First-principles data

Compound	Method	Work of separation [J/m²]	Shortest distance across [Å]	Contact potential [eV]
Zr9S2 (001) (I41/amd)/YSb (100) (Fm-3m) interface	r2SCAN+rVV10	1.96	2.90	-0.425
GdSb (100) (Fm-3m)/Y2BiO2 (001) (I4/mmm) interface	r2SCAN+rVV10	1.60	3.08	0.0376